Computed values

With AMSET without the carriers' screening of phonons (r²SCAN's bands fitted to HSE06's, with spin-orbit coupling), we obtain for CoPaSn (space group F-43m) (temperature: 900, bands: hse06, carriers: holes, doping: 19) a Seebeck coefficient calculated with AMSET at 900 K and a hole concentration of 10¹⁹ cm⁻³ of 412 μV K⁻¹, an AMSET power factor S²σ at optimal hole doping at 900 K of 77.2 μW/(cm K²), a maximum p-type power factor along the best axis at 900 K from AMSET of 77.2 μW/(cm K²), a p-type power factor anisotropy at 900 K (AMSET, best-axis peak over worst-axis value at the same doping) of 1.0 and a figure of merit zT at 900 K and optimal hole doping, using an assumed value of κl of 2.82.
With r²SCAN+U, we obtain for YBi3Mn4O14 (space group R32) a magnetic moment per atom of 0.00 μB/atom.
Calculations on PbSr3Te4 (space group Pm-3m) with r²SCAN+rVV10 yield a compression modulus of 39 GPa.
With r2SCAN, we obtain for caesium auride (CsAu) (space group Fm-3m) an enthalpy of formation of -0.30 eV atom⁻¹.
Calculations on MgSb2Te4 (space group R-3m) (temperature: 300) with r²SCAN+rVV10 yield a lattice thermal conductivity along the most conductive direction at 300 K (BTE, r2SCAN) of 2.02 W m⁻¹ K⁻¹, a four-phonon scattering rate of heat-carrying phonons normalized to their total rate at 300 K (Boltzmann equation, r2SCAN functional) of 9.3 %, a MFP below which phonons contribute 50% of κ_lat at 300 K (r²SCAN, BTE) of 14.0 nm, a κL along a at 300 K (BTE, r2SCAN) of 2.02 W m⁻¹ K⁻¹, a κph(300 K) parallel to b from the Peierls–Boltzmann equation at the r²SCAN level of 2.02 W m⁻¹ K⁻¹ and a c-axis κ_lat at 300 K from first-principles Boltzmann transport (r²SCAN) of 0.69 W m⁻¹ K⁻¹.
With HSE06, we obtain for CuO8V3 (space group P-1) a theoretical E_gap of 2.41 eV.
Calculations on FeOOs2Ti5 (space group P4/mmm) with r2SCAN (remark: the magnetic order is undecided) yield a magnetic moment per atom of 0.02 μB/atom.
Calculations on As2Ge3Te6 (space group C2/m) with rev-vdW-DF2 yield a magnetic moment per atom of 0.00 μB/atom.
Calculations on BNiRe (space group Pnma) with r2SCAN yield an enthalpy of formation of -0.25 eV atom⁻¹.
Calculations on RbLuF4 (space group Pnma) with r2SCAN yield an enthalpy of formation of -3.93 eV atom⁻¹.
Calculations on AgBa2Ge2O12Sc2V (space group I41/acd) with r2SCAN yield a magnetic moment per atom of 0.00 μB/atom.
With r2SCAN, we obtain for the Cu10Hf7(110) surface (space group Cmce) a surface energy of 2.10 J/m2.
With r2SCAN, we obtain for H3Pd4 (space group Cmmm) a theoretical density of 10.65 g/cm3, a formation energy ΔEcp relative to the most competing phases of 41 meV/atom, an E_coh of 3.40 eV atom⁻¹ and a DOS(EF) of 0.25 per eV per atom.
Calculations on Ba2O6TeZr (space group Fm-3m) (wavelength: 589) with HSE06 yield a HSE06 refractive index at 589 nm of 2.30 and a birefringence Δn (λ = 589 nm, HSE06 bands) of 0.000.
With r²SCAN+U, we obtain for AlO6VW (space group Pbcn) an enthalpy of formation of -2.62 eV atom⁻¹.
Calculations on As2In2Sr (space group P63/mmc) with HSE06+D3 yield a theoretical minimum direct band gap of 0.47 eV, a theoretical density of 5.74 g/cm3 and a formation energy ΔEcp relative to the most competing phases of -48 meV/atom.
With r²SCAN, quasi-harmonic to first order, we obtain for Ga2Li4Zn (space group R3m) a direction-averaged linear expansion coefficient αL(300 K) computed with the r2SCAN functional of 29.7 ×10⁻⁶ K⁻¹, an average Grüneisen parameter at 300 K (r2SCAN) of 1.47 and an αV BT (300 K, r²SCAN) of 3.66 MPa/K.
Calculations on VMo2Tc (space group Fm-3m) with r2SCAN yield a shear modulus of 120 GPa and a modulus of elasticity of 312 GPa.
With r2SCAN, we obtain for C4GaTi3 (space group Pm-3m) an enthalpy of formation of -0.31 eV atom⁻¹.
Calculations on AgSbTe3 (space group R-3m) with r²SCAN+rVV10 yield an enthalpy of formation of -0.02 eV atom⁻¹.
Calculations on Mg3MnO4 (space group Pm-3m) (temperature: 300, grain: 20) with Boltzmann equation in r²SCAN+U yield a mean relative phonon linewidth at 300 K (BTE, r2SCAN+U) of 1.36 % and a κC/(κP + κC) at T = 300 K (r2SCAN+U phonon BTE) of 2.21 %.
Calculations on zinc-blende GeSi (space group F-43m) with PBEsol, with HSE06's band energies yield an ambipolar mobility of 1073 cm²/Vs.
Calculations on bismuth orthoarsenate (BiAsO4) (space group P21/m) with r²SCAN+rVV10 yield an enthalpy of formation of -1.47 eV atom⁻¹. Measurements on BiAsO4 (phase not stated) find a formation enthalpy of -795.21 kJ/mol, or -1.3736 eV/atom (298.15 K).
Calculations on thortveitite (Sc2Si2O7) (space group C2/m) with r2SCAN yield a highest Γ-point phonon frequency without LO–TO splitting of 1159 cm-1, a strength of the most intense infrared absorption line from 770 to 1250 cm⁻¹, normalised to the whole-spectrum total of 21 %, an integrated molar absorption coefficient of the strongest IR line from 770 to 1250 cm⁻¹ of 2243 km/mol per formula unit, a total IR intensity per unit volume between 770 and 1250 cm⁻¹ of 43.75 km/mol per Å³ and a frequency of the most intense IR-active phonon from 770 to 1250 cm⁻¹ of 892 cm-1.
Calculations on Re4N (space group R-3m) with a learned potential, on a structure that the potential relaxed and DFT didn't yield a V_MLIP (MLIP-relaxed geometry, not DFT-relaxed) of 12.69 Å³ per atom, a formation energy from a machine-learning potential on its own relaxed structure without DFT relaxation of 0.064 eV atom⁻¹ and a MLIP energy above competing phases (MLIP-relaxed structure, no DFT relaxation) of 78 meV/atom.
Calculations on A15 BiNb3 with r2SCAN yield an enthalpy of formation of -0.05 eV atom⁻¹.
With r2SCAN, we obtain for Au3Pd2 (space group Cmcm) a theoretical density of 16.25 g/cm3, a formation energy ΔEcp relative to the most competing phases of 1 meV/atom, an E_coh of 3.80 eV atom⁻¹ and a DOS(EF) of 0.30 per eV per atom.
Calculations on AlAsHf2Ni2 (space group I-42d) with r2SCAN yield an enthalpy of formation of -0.76 eV atom⁻¹.
With r2SCAN, we obtain for As3CsPt10 (space group Amm2) a shear modulus of 43 GPa and a modulus of elasticity of 113 GPa.
With r2SCAN, we obtain for Hf3N6NbZr2 (space group C2/m) a cell volume per atom of 11.6 Å³ per atom.
Calculations on ordered PtHg0.2Zn0.8 (space group P4/m) with phonons alone in r²SCAN, at 300 K yield an electron MFP at 300 K from r²SCAN of 28.2 nm.
Calculations on AgScTe2 (space group P-3m1) with r²SCAN+rVV10 yield a compression modulus of 60 GPa.